DFT results

| crystal | symmetry | method | calculated band-gap energy [eV] |
|---|---|---|---|
| AlLaPtAu | R3m, No. 160 | HSE12s | 0.00 |